Computed values

tetragonal Mn2Fe5Al in I4/mmm by optB88-vdW -> magnetic moment 1.15 μB/atom